Simulation summary

Formula & Space group & Case & Functional & Volume per atom [Å³ per atom] \\
\hline
Nb2TiZrSi4 & #59 & (2+2) SL & GGA-PBE & 16.1 \\